Relaxed structures from a DFT study of these cases:
- an As vacancy with added F near the interface of Al2O3 on cation-terminated In0.5Ga0.5As(001)
- an As vacancy near the interface of Al2O3 on cation-terminated In0.5Ga0.5As(001)

They can include metastable forms and reference structures, such as a clean host or a free molecule. Learned potentials proposed many of the starting structures, and made any amorphous part.

A periodic cell (Al58As47FGa28H2In28O98, charge +2), relaxed in r2SCAN:
262
Lattice="11.849 0 0 0 11.7451 0 0.4268 0.5867 31.418" pbc="T T T"
In 0.482 0.11 0.048
In 6.552 5.633 0.005
Ga 9.118 3.14 0.095
O 7.901 10.603 0.133
Ga 2.677 3.319 0.226
In 11.455 6.619 0.269
In 6.156 0.074 0.446
Ga 9.004 9.289 0.846
Ga 2.934 9.176 0.854
As 4.401 4.765 1.502
As 7.665 1.829 1.652
As 10.276 4.731 1.653
As 7.555 7.483 1.731
As 1.7 1.679 1.815
As 1.566 7.487 1.835
As 10.57 10.804 1.88
As 4.44 10.652 1.995
In 0.077 3.245 3.089
In 5.944 3.296 3.053
Ga 9.042 0.395 3.206
Ga 3.134 6.108 3.17
Ga 8.905 6.098 3.222
In 6.022 8.985 3.251
In 0.107 9.147 3.304
Ga 3.03 0.375 3.376
As 1.713 4.665 4.611
As 7.65 10.571 4.599
As 4.482 1.832 4.7
As 10.328 1.883 4.693
As 7.543 4.659 4.678
As 4.358 7.628 4.717
As 10.31 7.61 4.658
As 1.703 10.59 4.787
In 6.063 0.285 6.095
In 11.909 0.371 6.133
Ga 3.062 3.258 6.119
In 0.118 6.162 6.068
In 6.006 6.176 6.134
Ga 8.971 9.117 6.094
Ga 8.945 3.269 6.159
Ga 3.054 9.124 6.195
As 1.685 1.828 7.613
As 7.605 1.774 7.623
As 4.417 4.703 7.61
As 10.35 4.739 7.594
As 1.67 7.637 7.606
As 7.601 7.676 7.597
As 4.439 10.612 7.612
As 10.299 10.618 7.572
Ga 3.063 0.354 9.027
Ga 3.065 6.18 9.015
Ga 8.985 6.207 9.026
In 11.901 9.15 8.989
Ga 8.969 0.324 9.071
In 6.018 3.251 9.079
In 11.927 3.283 9.087
In 6.006 9.134 9.073
As 1.626 10.648 10.445
As 7.634 4.757 10.522
As 4.416 7.597 10.518
As 10.323 7.708 10.519
As 7.599 10.599 10.55
As 4.403 1.798 10.555
As 10.34 1.795 10.56
As 1.717 4.779 10.557
Ga 2.938 9.084 11.761
In 11.955 6.271 11.929
In 5.997 0.315 12.006
In 11.947 0.332 12.013
Ga 3.016 3.253 11.987
Ga 9.021 3.333 11.988
In 6.078 6.225 12.022
Ga 8.922 9.105 11.99
F 1.616 7.935 12.63
As 4.29 10.464 13.312
As 7.633 1.863 13.446
As 4.481 4.672 13.436
As 10.286 10.582 13.421
As 1.642 1.868 13.475
As 10.416 4.813 13.547
As 7.644 7.653 13.545
Ga 3.057 0.299 14.698
In 5.99 9.21 14.836
Ga 8.958 0.358 14.877
In 6.003 3.182 15.031
In 11.862 3.225 15.058
Ga 9.03 6.21 15.071
Ga 3.461 5.809 15.266
In 11.444 9.254 15.307
As 1.596 10.715 16.162
As 4.526 1.411 16.312
As 7.447 10.808 16.295
As 4.556 7.641 16.415
As 10.359 1.606 16.506
As 1.819 4.587 16.481
As 7.692 4.569 16.5
As 10.382 7.42 16.778
Ga 2.892 9.113 17.411
Ga 8.745 9.145 17.487
Ga 3.108 2.771 17.669
In 6.495 6.436 17.814
In 0.402 0.474 18.045
Ga 8.883 2.84 18.042
O 1.543 8.037 18.138
In 6.113 0.386 18.323
O 7.371 8.198 18.379
In 1.25 6.043 18.54
O 1.63 2.08 18.626
O 7.872 1.499 18.933
O 4.323 3.362 18.944
H 9.638 3.737 19.049
O 2.796 10.081 19.068
O 8.742 10.196 19.11
O 4.349 0.732 19.586
O 3.252 6.022 19.557
Al 1.353 9.001 19.605
O 5.733 10.272 19.66
Al 4.544 4.853 19.813
O 5.986 5.895 19.774
Al 7.233 9.315 19.772
O 11.496 9.313 19.805
O 0.773 4.55 19.888
O 11.676 11.741 19.965
Al 10.198 10.627 20.134
Al 4.044 10.816 20.147
Al 1.181 2.873 20.151
O 11.982 6.969 20.536
Al 4.42 2.254 20.611
Al 8.036 1.47 20.765
O 11.462 2.468 20.834
O 6.305 2.23 20.889
O 2.35 8.375 20.932
O 9.59 0.47 21.123
O 2.646 2.889 21.129
Al 3.096 6.841 21.098
O 7.217 8.211 21.185
Al 0.485 5.492 21.344
Al 11.057 8.318 21.332
O 4.757 4.04 21.379
Al 6.223 6.721 21.374
O 9.617 9.507 21.389
O 8.594 3.086 21.516
Al 11.43 0.828 21.671
O 3.223 10.64 21.793
Al 6.766 3.678 21.933
O 7.357 11.918 21.916
Al 10.316 3.271 21.973
O 4.582 6.906 21.994
O 2.167 5.65 22.058
O 4.349 1.187 22.177
O 10.963 4.894 22.27
O 6.954 5.433 22.348
O 1.271 0.913 22.392
Al 3.103 4.054 22.479
O 9.941 7.372 22.451
Al 8.536 8.537 22.487
O 0.381 9.072 22.498
Al 2.196 9.271 22.478
Al 6.014 1.063 22.65
Al 8.995 11.486 22.825
Al 2.903 12.112 22.825
O 10.878 11.42 23.038
O 11.036 2.285 23.258
O 6.545 2.679 23.372
Al 10.282 6.035 23.526
O 1.621 3.731 23.616
O 2.912 8.083 23.619
O 4.198 4.719 23.728
O 8.58 9.948 23.657
Al 1.067 2.041 23.812
O 7.646 7.672 23.813
Al 11.838 10.213 23.823
Al 3.829 6.531 23.857
O 8.852 1.162 23.957
Al 7.256 5.988 24.061
O 1.83 10.324 24.068
O 8.951 5.164 24.243
O 2.827 1.284 24.361
O 11.784 6.351 24.438
O 6.198 12.185 24.392
Al 7.351 1.765 24.633
Al 1.205 5.096 24.743
O 5.342 6.809 24.712
Al 10.334 1.658 24.917
Al 8.205 8.922 25.09
Al 2.436 8.963 25.095
O 12.115 1.423 25.245
O 11.049 9.536 25.234
Al 5.076 4.566 25.261
O 6.82 4.753 25.253
O 2.655 5.935 25.256
O 6.389 9.524 25.382
O 9.506 7.536 25.536
Al 8.563 4.127 25.714
Al 11.437 7.757 25.711
O 10.267 3.345 25.778
Al 3.715 1.42 25.899
Al 5.432 8.143 25.893
Al 6.103 11.194 25.868
O 4.669 2.965 25.985
O 7.859 2.508 26.091
O 1.277 8.299 26.21
O 3.761 8.727 26.208
O 1.067 4.284 26.317
O 9.767 12.222 26.275
O 4.591 11.761 26.547
O 8.618 9.674 26.69
Al 10.309 10.486 26.704
Al 0.759 1.027 26.857
O 4.562 5.32 26.895
Al 2.649 5.082 27.036
O 2.416 1.464 27.133
Al 11.443 3.651 27.095
Al 9.403 6.633 27.053
O 11.168 6.552 27.052
O 6.603 7.446 27.074
O 12.116 11.151 27.065
O 6.967 12.033 27.208
O 8.754 5.021 27.258
Al 8.482 1.251 27.379
Al 2.624 8.075 27.597
Al 4.889 3.63 27.758
O 11.569 2.055 27.875
O 1.942 6.433 27.986
Al 7.649 8.813 28.033
Al 5.628 6.307 28.121
O 3.134 3.785 28.218
O 10.835 9.433 28.213
O 4.192 7.532 28.4
O 6.066 9.691 28.422
Al 5.433 12.069 28.363
O 4.94 2.06 28.489
O 6.298 4.588 28.478
Al 12.131 6.192 28.455
O 8.886 7.446 28.463
O 8.845 2.641 28.556
Al 12.223 10.398 28.627
Al 8.046 4.198 28.725
O 11.767 4.482 28.689
O 1.972 9.499 28.689
Al 3.105 1.926 28.767
O 9.253 12.022 28.818
O 3.725 11.876 29.149
Al 10.558 1.41 29.23
Al 5.209 8.546 29.423
Al 10.005 8.458 29.463
O 8.441 9.475 29.529
O 6.212 7.101 29.733
O 11.447 7.171 29.683
O 11.761 11.764 29.719
Al 3.033 10.448 29.761
Al 8.094 11.136 29.793
O 6.534 11.995 29.835
O 1.745 2.124 29.927
Al 0.656 3.528 30.022
O 8.35 4.745 30.434
O 10.911 2.671 30.578
O 4.193 9.359 30.583
H 4.162 3.269 30.691
O 1.503 4.654 31.063
O 10.483 8.819 31.179
O 2.146 10.765 31.246

A periodic cell (Al58As47FGa28H2In28O98, charge +2), relaxed in r2SCAN:
262
Lattice="11.849 0 0 0 11.7451 0 0.4268 0.5867 31.418" pbc="T T T"
In 0.483 0.117 0.047
In 6.552 5.641 0.005
Ga 9.119 3.147 0.095
O 7.9 10.61 0.133
Ga 2.675 3.328 0.226
In 11.455 6.628 0.27
In 6.158 0.085 0.445
Ga 9.006 9.297 0.845
Ga 2.94 9.19 0.856
As 4.404 4.772 1.507
As 7.669 1.836 1.657
As 10.279 4.737 1.657
As 7.559 7.49 1.733
As 1.703 1.687 1.816
As 1.569 7.501 1.835
As 10.572 10.812 1.881
As 4.447 10.665 2.001
In 0.082 3.251 3.093
In 5.951 3.308 3.058
Ga 9.05 0.407 3.21
Ga 3.138 6.123 3.168
Ga 8.908 6.106 3.227
In 6.033 8.998 3.254
In 0.116 9.162 3.307
Ga 3.037 0.391 3.381
As 1.718 4.68 4.61
As 7.664 10.581 4.606
As 4.487 1.85 4.709
As 10.336 1.892 4.703
As 7.546 4.67 4.689
As 4.365 7.643 4.717
As 10.32 7.62 4.657
As 1.707 10.61 4.795
In 6.077 0.302 6.094
Ga 3.068 3.285 6.124
In 0.118 6.166 6.072
In 6 6.187 6.143
Ga 8.993 9.131 6.099
In 11.917 0.387 6.153
Ga 8.955 3.281 6.168
Ga 3.065 9.144 6.192
As 7.616 1.785 7.629
As 1.678 1.878 7.623
As 4.405 4.73 7.636
As 10.358 4.749 7.61
As 1.677 7.651 7.598
As 7.623 7.674 7.589
As 4.447 10.633 7.61
As 10.325 10.615 7.595
Ga 3.077 0.409 9.002
Ga 3.026 6.202 9.04
Ga 8.996 6.216 9.045
In 11.912 9.117 9.016
In 6.049 9.158 9.041
Ga 8.988 0.334 9.072
In 6.022 3.268 9.077
In 11.943 3.333 9.141
As 1.629 10.692 10.428
As 7.637 4.755 10.53
As 4.461 7.6 10.513
As 7.607 10.622 10.545
As 4.403 1.827 10.559
As 10.354 1.796 10.567
As 1.68 4.865 10.649
As 10.33 7.694 10.552
Ga 3.312 9.422 11.552
In 6.056 0.39 12.001
Ga 3.01 3.285 11.993
Ga 8.994 3.295 11.998
Ga 8.94 9.136 11.986
In 11.935 0.333 12.056
In 6.112 6.226 12.06
In 11.815 6.231 12.111
As 4.482 4.683 13.445
As 4.399 10.553 13.354
As 10.309 10.551 13.449
As 1.652 1.875 13.48
As 7.651 1.856 13.488
As 10.325 4.702 13.596
F 0.739 7.648 13.589
As 7.692 7.648 13.553
Ga 3.033 0.3 14.729
Ga 8.989 0.319 14.892
In 6.039 9.178 14.853
In 5.987 3.172 15.039
In 11.863 3.193 15.087
Ga 9.024 6.163 15.121
In 11.601 8.963 15.068
Ga 3.441 5.814 15.272
As 1.562 10.644 16.097
As 4.52 1.401 16.32
As 7.47 10.788 16.31
As 4.554 7.641 16.41
As 10.364 1.576 16.527
As 7.663 4.543 16.525
As 1.81 4.583 16.491
As 10.404 7.399 16.769
Ga 2.891 9.123 17.392
Ga 8.781 9.114 17.483
Ga 3.1 2.765 17.671
In 6.484 6.43 17.817
In 0.423 0.42 18.022
Ga 8.885 2.823 18.048
O 1.556 8.036 18.134
In 6.119 0.369 18.321
O 7.383 8.18 18.369
In 1.206 6.052 18.539
O 1.627 2.048 18.619
O 7.87 1.484 18.936
O 4.318 3.353 18.943
H 9.637 3.727 19.049
O 2.792 10.094 19.054
O 8.75 10.176 19.104
O 4.36 0.723 19.587
O 3.237 6.011 19.551
Al 1.361 9.007 19.593
O 5.734 10.255 19.652
Al 4.53 4.847 19.81
O 5.973 5.891 19.774
Al 7.237 9.298 19.757
O 11.502 9.297 19.802
O 0.769 4.53 19.879
O 11.678 11.726 19.954
Al 1.177 2.852 20.14
Al 10.2 10.613 20.128
Al 4.046 10.809 20.142
O 11.979 6.948 20.528
Al 4.419 2.247 20.608
Al 8.036 1.461 20.766
O 11.461 2.453 20.833
O 6.304 2.225 20.89
O 2.349 8.373 20.923
O 9.591 0.458 21.118
O 2.642 2.879 21.123
Al 3.088 6.834 21.088
O 7.217 8.202 21.179
Al 0.486 5.47 21.337
Al 11.061 8.304 21.327
O 4.751 4.033 21.377
Al 6.216 6.716 21.371
O 9.623 9.495 21.386
O 8.594 3.077 21.516
Al 11.432 0.811 21.658
O 3.223 10.634 21.789
Al 6.765 3.673 21.931
O 7.357 11.915 21.919
Al 10.316 3.258 21.971
O 4.574 6.902 21.989
O 2.164 5.642 22.055
O 4.348 1.183 22.178
O 10.964 4.882 22.266
O 6.951 5.428 22.345
O 1.27 0.904 22.389
O 9.941 7.36 22.446
Al 3.102 4.046 22.474
Al 8.537 8.529 22.482
O 0.381 9.06 22.497
Al 2.196 9.265 22.472
Al 6.013 1.061 22.65
Al 8.996 11.481 22.823
Al 2.902 12.106 22.824
O 10.879 11.414 23.033
O 11.036 2.284 23.263
O 6.546 2.677 23.372
Al 10.285 6.024 23.519
O 1.62 3.724 23.614
O 2.909 8.079 23.616
O 4.195 4.715 23.725
O 8.581 9.942 23.652
Al 1.062 2.035 23.808
Al 3.826 6.527 23.848
O 7.643 7.668 23.81
Al 11.837 10.206 23.818
O 8.853 1.156 23.958
Al 7.261 5.982 24.056
O 1.829 10.32 24.062
O 8.952 5.159 24.24
O 2.825 1.278 24.36
O 11.782 6.345 24.438
O 6.198 12.184 24.393
Al 7.352 1.762 24.632
Al 1.205 5.091 24.74
O 5.335 6.804 24.71
Al 10.334 1.659 24.918
Al 8.203 8.92 25.086
Al 2.434 8.959 25.091
O 12.114 1.422 25.246
O 11.048 9.534 25.233
Al 5.073 4.574 25.259
O 6.819 4.754 25.253
O 2.654 5.931 25.253
O 6.386 9.524 25.38
O 9.502 7.536 25.536
Al 8.561 4.127 25.715
Al 11.434 7.754 25.707
O 10.265 3.345 25.781
Al 3.713 1.424 25.897
Al 5.429 8.141 25.888
Al 6.102 11.194 25.869
O 4.665 2.972 25.985
O 7.858 2.507 26.09
O 1.275 8.297 26.208
O 3.759 8.727 26.206
O 1.066 4.284 26.317
O 9.767 12.223 26.278
O 4.591 11.766 26.548
O 8.616 9.675 26.687
Al 10.308 10.486 26.701
Al 0.758 1.028 26.858
O 4.56 5.325 26.897
Al 2.646 5.084 27.034
O 2.415 1.467 27.133
Al 11.442 3.652 27.095
Al 9.4 6.635 27.053
O 11.165 6.554 27.053
O 6.598 7.449 27.075
O 12.115 11.152 27.066
O 6.967 12.034 27.21
O 8.751 5.023 27.258
Al 8.481 1.253 27.38
Al 2.622 8.077 27.597
Al 4.886 3.635 27.757
O 11.57 2.057 27.878
O 1.94 6.435 27.986
Al 7.646 8.817 28.031
Al 5.624 6.311 28.122
O 3.132 3.789 28.219
O 10.832 9.437 28.214
O 4.188 7.537 28.403
O 6.065 9.696 28.423
Al 5.431 12.074 28.362
O 4.938 2.065 28.49
O 6.296 4.593 28.48
Al 12.129 6.196 28.455
O 8.882 7.449 28.463
O 8.842 2.645 28.557
Al 12.221 10.4 28.628
Al 8.043 4.202 28.725
O 11.766 4.485 28.689
O 1.97 9.502 28.691
Al 3.104 1.93 28.765
O 9.251 12.026 28.822
O 3.723 11.881 29.149
Al 10.557 1.414 29.231
Al 5.207 8.552 29.424
Al 10.002 8.462 29.463
O 8.438 9.478 29.53
O 6.209 7.106 29.735
O 11.444 7.173 29.685
O 11.761 11.768 29.72
Al 3.031 10.452 29.761
Al 8.09 11.139 29.792
O 6.531 12 29.837
O 1.746 2.131 29.93
Al 0.655 3.533 30.022
O 8.349 4.75 30.436
O 10.91 2.676 30.58
O 4.194 9.367 30.586
H 4.165 3.286 30.692
O 1.499 4.66 31.066
O 10.484 8.827 31.178
O 2.149 10.774 31.249

A periodic cell (Al58As47FGa28H2In28O98, charge +1, net moment 1 μB), relaxed in r2SCAN:
262
Lattice="11.849 0 0 0 11.7451 0 0.4268 0.5867 31.418" pbc="T T T"
In 0.47 0.129 0.049
In 6.539 5.645 0.01
Ga 9.106 3.155 0.097
O 7.891 10.62 0.134
Ga 2.671 3.331 0.231
In 11.453 6.623 0.27
In 6.147 0.086 0.456
Ga 8.992 9.298 0.844
Ga 2.916 9.189 0.85
As 4.401 4.762 1.505
As 7.665 1.835 1.656
As 10.274 4.733 1.654
As 7.552 7.486 1.732
As 1.699 1.683 1.814
As 1.564 7.49 1.832
As 10.566 10.804 1.877
As 4.434 10.648 1.996
In 0.072 3.24 3.099
In 5.945 3.296 3.065
Ga 9.044 0.392 3.211
Ga 3.135 6.108 3.171
Ga 8.904 6.098 3.228
In 6.018 8.982 3.26
In 0.102 9.146 3.308
Ga 3.027 0.371 3.382
As 1.72 4.658 4.605
As 7.658 10.56 4.597
As 4.487 1.821 4.701
As 10.334 1.868 4.7
As 7.549 4.652 4.684
As 4.364 7.612 4.722
As 10.317 7.598 4.659
As 1.705 10.578 4.79
In 6.07 0.269 6.099
Ga 3.068 3.249 6.122
In 0.125 6.146 6.074
Ga 8.976 9.102 6.103
In 11.914 0.353 6.153
Ga 8.951 3.252 6.169
In 6.011 6.161 6.155
Ga 3.054 9.104 6.202
As 7.616 1.75 7.624
As 1.695 1.819 7.61
As 4.424 4.679 7.621
As 10.367 4.713 7.593
As 1.673 7.613 7.612
As 7.618 7.654 7.604
As 4.452 10.583 7.602
As 10.31 10.586 7.583
Ga 3.078 0.333 9.013
Ga 3.062 6.151 9.034
Ga 9.011 6.18 9.037
In 11.897 9.104 9.021
Ga 8.975 0.293 9.084
In 6.027 3.217 9.096
In 11.937 3.261 9.109
In 6.014 9.105 9.081
As 1.647 10.628 10.414
As 7.664 4.717 10.511
As 4.431 7.562 10.514
As 4.421 1.74 10.551
As 10.357 1.753 10.564
As 1.727 4.74 10.579
As 10.342 7.646 10.555
As 7.607 10.564 10.556
Ga 2.97 9.083 11.738
In 6.015 0.274 12.038
In 11.967 0.276 12.014
Ga 3.059 3.207 11.995
Ga 9.029 3.283 12.001
In 6.079 6.149 12.013
In 11.999 6.236 12.008
Ga 8.916 9.053 12.005
F 1.582 7.988 12.539
As 4.301 10.421 13.324
As 4.503 4.613 13.415
As 10.31 10.513 13.412
As 1.648 1.808 13.478
As 7.652 1.819 13.47
As 7.604 7.614 13.549
As 10.412 4.753 13.566
Ga 3.016 11.946 14.728
Ga 8.985 0.288 14.883
Ga 3.14 6.051 14.862
In 5.923 9.119 14.908
In 5.974 3.148 15.031
In 11.827 3.131 15.086
Ga 9.001 6.164 15.06
In 11.481 9.13 15.255
As 2.033 4.344 16.241
As 1.591 10.575 16.201
As 4.575 1.288 16.293
As 7.45 10.747 16.28
As 4.452 7.514 16.407
As 7.671 4.526 16.498
As 10.38 1.497 16.55
As 10.358 7.362 16.763
Ga 2.878 9.007 17.541
Ga 8.749 9.102 17.479
Ga 3.19 2.634 17.666
In 6.462 6.437 17.768
Ga 8.894 2.808 18.011
In 0.498 0.362 18.087
In 1.629 5.768 18.237
O 1.497 7.832 18.2
In 6.147 12.079 18.319
O 7.377 8.168 18.401
O 1.652 2.06 18.627
O 7.864 1.498 18.941
O 4.353 3.34 18.943
H 9.653 3.701 19.021
O 3.02 10.047 18.996
O 8.733 10.187 19.109
O 3.362 6.009 19.531
O 4.378 0.745 19.597
Al 0.931 8.403 19.739
O 5.814 10.322 19.709
O 0.807 4.64 19.801
Al 4.633 4.823 19.798
O 6.063 5.87 19.778
Al 7.252 9.31 19.769
O 11.285 9.269 19.827
O 11.671 11.712 19.999
Al 1.193 2.932 20.102
Al 10.139 10.683 20.137
Al 4.086 10.81 20.125
Al 4.427 2.253 20.609
O 11.907 7.101 20.676
Al 8.034 1.5 20.764
O 11.491 2.518 20.811
O 6.311 2.243 20.914
O 2.302 8.351 20.884
O 9.598 0.541 21.113
O 2.645 2.935 21.104
Al 3.147 6.859 21.052
O 7.212 8.231 21.208
Al 0.493 5.548 21.274
O 4.779 4.053 21.385
Al 6.243 6.726 21.359
O 8.594 3.13 21.51
Al 10.902 8.438 21.463
O 9.515 9.675 21.507
Al 11.442 0.859 21.645
O 3.236 10.647 21.782
Al 10.323 3.31 21.939
Al 6.773 3.704 21.939
O 7.369 11.945 21.927
O 2.175 5.678 21.992
O 4.604 6.947 21.98
O 4.342 1.215 22.189
O 10.956 4.957 22.2
O 1.274 0.943 22.385
O 6.963 5.461 22.367
Al 2.174 9.298 22.409
Al 3.103 4.088 22.452
O 9.839 7.446 22.504
O 0.344 9.149 22.502
Al 6.017 1.096 22.639
Al 8.428 8.616 22.557
Al 8.999 11.487 22.811
Al 2.901 12.117 22.822
O 10.877 11.486 23.057
O 11.042 2.352 23.244
O 6.548 2.713 23.381
Al 10.275 6.06 23.489
O 1.617 3.776 23.597
O 2.88 8.111 23.58
O 4.182 4.763 23.711
O 8.527 10.005 23.739
Al 1.07 2.08 23.794
Al 3.808 6.57 23.839
Al 11.85 10.292 23.843
O 8.857 1.191 23.943
O 7.583 7.718 23.873
O 1.838 10.37 24.049
Al 7.265 6.016 24.069
O 8.956 5.204 24.244
O 6.194 0.472 24.391
O 2.819 1.316 24.354
O 11.761 6.386 24.416
Al 7.359 1.786 24.623
Al 1.189 5.131 24.728
O 5.297 6.826 24.736
Al 10.333 1.687 24.89
Al 2.423 8.992 25.06
Al 8.174 8.959 25.147
O 12.112 1.453 25.226
Al 5.064 4.631 25.25
O 2.635 5.972 25.243
O 11.039 9.581 25.231
O 6.817 4.793 25.261
O 6.362 9.56 25.422
O 9.486 7.587 25.562
Al 8.559 4.154 25.712
Al 11.415 7.797 25.701
O 10.26 3.373 25.769
Al 3.706 1.466 25.888
Al 5.412 8.168 25.906
Al 6.088 11.239 25.869
O 4.651 3.02 25.973
O 7.852 2.536 26.085
O 1.262 8.333 26.183
O 3.739 8.766 26.186
O 9.761 0.511 26.268
O 1.053 4.319 26.303
O 4.58 11.81 26.549
O 8.607 9.715 26.729
Al 10.298 10.523 26.707
Al 0.751 1.061 26.843
O 4.546 5.361 26.897
Al 2.636 5.117 27.023
O 11.162 6.582 27.042
O 2.406 1.501 27.125
Al 11.433 3.681 27.087
Al 9.396 6.663 27.062
O 6.601 7.474 27.078
O 12.107 11.187 27.061
O 6.956 12.069 27.213
O 8.752 5.047 27.258
Al 8.477 1.28 27.371
Al 2.612 8.116 27.574
Al 4.874 3.669 27.744
O 11.56 2.085 27.865
O 1.935 6.472 27.971
Al 5.62 6.335 28.118
Al 7.646 8.838 28.059
O 3.118 3.822 28.209
O 10.836 9.458 28.213
Al 12.127 6.222 28.444
O 4.186 7.576 28.375
Al 5.427 12.118 28.365
O 4.927 2.102 28.483
O 8.839 2.667 28.549
O 6.291 4.617 28.466
O 8.882 7.466 28.48
O 6.074 9.713 28.451
Al 12.22 10.431 28.621
Al 8.037 4.222 28.721
O 11.766 4.511 28.681
O 1.969 9.536 28.672
Al 3.093 1.963 28.761
O 9.246 12.047 28.813
Al 10.552 1.438 29.222
O 3.721 11.911 29.15
Al 5.196 8.568 29.426
Al 10.011 8.483 29.468
O 8.45 9.501 29.545
O 6.187 7.115 29.739
O 11.45 7.194 29.679
O 11.753 11.793 29.713
Al 3.029 10.479 29.755
Al 8.085 11.163 29.793
O 6.53 12.035 29.836
O 1.732 2.15 29.918
Al 0.647 3.554 30.018
O 8.337 4.76 30.433
O 10.902 2.697 30.569
O 4.176 9.379 30.578
H 4.143 3.282 30.68
O 1.498 4.673 31.064
O 10.485 8.83 31.185
O 2.135 10.784 31.238
